When a (11-20) film of LaTaSi3 (about 9 Å thick (on the ordered crystal's own axes)) is calculated with hybrid DFT (HSE06), the calculated band gap is 0.00 eV. When orthorhombic RbKCdSi in No. 38 is calculated with SCAN, the calculated band gap is 0.31 eV. When tetragonal Hf₄ZrBN₄ in No. 87 is calculated with AM05, the calculated band gap is 0.00 eV. When the (101̄1) facet of rhombohedral TiMo₄ in No. 166 (11.0 Å thick) is calculated with rev-vdW-DF2, the calculated band gap is 0.00 eV. We ran hybrid DFT (HSE06) on trigonal SrRuNiO₆ in No. 149 and found that its calculated band gap is 0.00 eV. When the (100) facet of orthorhombic In₄GaP₃As₂ in No. 44 (6.2 Å thick) is calculated with hybrid DFT (HSE06), the calculated band gap is 1.19 eV. When the (100) facet of tetragonal TiCoAl in No. 107 (7.0 Å thick) is calculated with hybrid DFT (HSE06), the calculated band gap is 0.00 eV. When orthorhombic NbRhAs in No. 62 is calculated with hybrid DFT (HSE06), the calculated band gap is 0.00 eV. When the (100) facet of tetragonal LaCuNiGe₂ in No. 129 (6.3 Å thick) is calculated with hybrid DFT (HSE06), the calculated band gap is 0.00 eV. We ran DFT (r2SCAN) on the (112̄0) facet of hexagonal ScAl₂ in No. 191 (11.1 Å thick) and found that its calculated band gap is 0.00 eV. Experiment gives bulk ScAl2 (C15 (Cu2Mg type), Fd-3m) a band gap of 0 eV (a metal, no gap). We ran DFT (r2SCAN) on the (110) facet of orthorhombic Sr₂Rh₃Sb₄ in No. 69 (10.3 Å thick) and found that its calculated band gap is 0.00 eV. We ran HSEsol on the (100) facet of triclinic Pd₅Au₄Ag₂ in No. 2 (14.3 Å thick) and found that its calculated band gap is 0.00 eV.